Calculated properties

Calculations on tetragonal AgMn2GaSe4 [I-42m] with DFT-r2SCAN (remark: not the ground state) yield a calculated energy band gap of 0.86 eV. Calculations on rhombohedral Ga7P2N4Sb [R3m] with PET-OMAD-S (machine-learned potential) yield a formation enthalpy of -0.21 eV atom⁻¹. Calculations on monoclinic C4H12CuN2O4 [P2_1/c] (at p = 0.5 GPa) with mTASK (remark: doubtful: the run may have ended in a false, metastable or unconverged electronic or spin state) yield a net magnetization of 0.04 μB/atom. With DFT-PBEsol, we obtain for monoclinic RuSi [P2_1/c] a cell volume per atom of 12.8 Å3/atom. Calculations on monoclinic Mo2ReSnS8 [Pm] with DFT (LDA) (remark: doubtful: it includes the strain energy of another functional's geometry) yield a formation enthalpy of -0.75 eV atom⁻¹. Calculations on orthorhombic VTe3 [Cmcm] (at p = 2 GPa) with r²SCAN+D3(BJ) yield a DOS near E_F (about ±0.2 eV) of 0.443 states/eV per atom. Calculations on tetragonal BaCuZnGe2 [I-4m2] with DFT-HSE06 yield a bulk elastic modulus of 63 GPa. With SCAN+rVV10, we obtain for tetragonal Ti2MnFeIr2Al2 [P-4m2] (cell parameters taken from Hf2MnFeIr2Al2) a DOS near E_F (about ±0.2 eV) of 0.594 states/eV per atom, a spin polarization near the Fermi level of -2.94 % and a maximum atom-resolved spin moment of 3.511 Bohr magnetons.